Calculated properties

TASK on r2SCAN geometries gives Sb_Zn-doped MgZnO2 (Pmc2_1, 3.12% of Zn sites, 6.6×10^20 cm^-3) (ordered alloy host, neutral dopants in a periodic supercell, lattice fixed at undoped r2SCAN values, C_s site, without spin-orbit coupling) (remark: not checked against measurements; another form is close in energy, and other methods may prefer it) a calculated mean energy of the in-gap dopant band (VBM = 0) of 1.37 eV, a calculated bottom of the impurity band in the band gap, measured from the valence band maximum of 1.31 eV, a calculated upper edge of the in-gap impurity band relative to the VBM of 1.39 eV, an electron filling of the in-gap dopant band of 100 %, a Sb character of the in-gap impurity band of 30 % and a combined contribution of the sites adjacent to the Sb dopant to the in-gap defect band of 59 %.
TASK on r2SCAN geometries gives Si (Fd-3m) with O on 0.781% of the Si sites (3.9×10²⁰ cm⁻³) (periodic array of neutral dopants, at the undoped r2SCAN lattice, site symmetry mm2, no spin-orbit coupling) (remark: not checked against measurements) a calculated mean energy of the in-gap dopant band (VBM = 0) of 0.73 eV, a calculated bottom of the impurity band in the band gap, measured from the valence band maximum of 0.62 eV, a calculated upper edge of the in-gap impurity band relative to the VBM of 0.94 eV, an electron filling of the in-gap dopant band of 0.0 %, an O character of the in-gap impurity band of 2 % and a combined contribution of the sites adjacent to the O dopant to the in-gap defect band of 48 %.
LAK on r2SCAN geometries predicts that heavily P-doped In2O3 (Ia-3) with 3.12% substitution on the In sublattice (9.5×10²⁰ cm⁻³) (periodically repeated neutral dopants, site with 6 O neighbors and point symmetry 2, r2SCAN lattice constants of the pristine host, no SOC) (remark: not checked against measurements) has a calculated mean energy of the in-gap dopant band (VBM = 0) of 0.19 eV, a calculated bottom of the impurity band in the band gap, measured from the valence band maximum of 0.02 eV, a calculated upper edge of the in-gap impurity band relative to the VBM of 0.36 eV, an electron filling of the in-gap dopant band of 100 %, a P character of the in-gap impurity band of 0.0 % and a combined contribution of the sites adjacent to the P dopant to the in-gap defect band of 36 %.